Simulation summary

Q: What does DFT (r2SCAN) give for Ru (hcp) sigma-7 (213̄0)[0001] symmetric tilt boundary containing Al (on a Ru site at a distance of 2.7 Å from the grain boundary plane, 1 solute atom per 0.61 nm² of boundary) (remark: this method missed its lab check)?
A: The segregation energy from a substitutional site in bulk Ru (negative if bound) is -0.41 eV.